{"formula": "hexagonal SrZnSi", "sg": "P6_3/mmc", "xc": "HSE12s", "density of states within about 0.2 eV of the Fermi level [states/eV per atom]": 0.134}
{"formula": "tetragonal NbRhIr2", "sg": "P4/mmm", "xc": "PBEsol", "density of states within about 0.2 eV of the Fermi level [states/eV per atom]": 0.417, "mean Fermi velocity [10⁵ m/s]": 6.121, "shear modulus (Hill average) [GPa]": 202.7, "Young's modulus (Hill average) [GPa]": 503.4, "elastic constant C11 [GPa]": 533.6, "elastic constant C12 [GPa]": 210.9}
{"formula": "cubic Au3Cu", "sg": "Pm-3m", "case": "+3.6% shear strain between [110] and [001]", "xc": "r2SCAN", "remark": "doubtful: the k-mesh, or the interpolation on it, may be too coarse", "density of states within about 0.2 eV of the Fermi level [states/eV per atom]": 0.302, "mean Fermi velocity [10⁵ m/s]": 9.164}
{"formula": "trigonal LaYPd2Ga2", "sg": "P-3m1", "xc": "r2SCAN", "density of states within about 0.2 eV of the Fermi level [states/eV per atom]": 0.771, "Drude plasma energy (mean over directions) [eV]": 4.259, "Drude plasma energy (in the basal plane) [eV]": 4.377, "Drude plasma energy (along c) [eV]": 4.013, "resistivity times mean free path, ρλ (mean over directions) [10⁻¹⁶ Ω m²]": 12.35, "resistivity times mean free path, ρλ (in the basal plane) [10⁻¹⁶ Ω m²]": 12.49}
{"formula": "monoclinic MoAlOCl4", "sg": "C2", "case": "on the lattice of MoTlOCl4", "xc": "HSE06", "density of states within about 0.2 eV of the Fermi level [states/eV per atom]": 0.062, "spin polarisation near the Fermi level [%]": 100, "largest spin moment on one atom [μB]": 1.949}
{"formula": "tetragonal TiTa", "sg": "P4/mmm", "xc": "r²SCAN-L", "density of states within about 0.2 eV of the Fermi level [states/eV per atom]": 2.072, "mean Fermi velocity [10⁵ m/s]": 3.582}
{"formula": "trigonal MgLaAg2Cu2", "sg": "P-3m1", "xc": "HSE06", "density of states within about 0.2 eV of the Fermi level [states/eV per atom]": 0.310}
{"formula": "tetragonal WRu3Al2", "sg": "P4/mmm", "case": "-1% biaxial strain in the (100) plane", "xc": "r²SCAN+SOC", "density of states within about 0.2 eV of the Fermi level [states/eV per atom]": 0.467, "mean in-plane stress, positive in tension [GPa]": -3.910}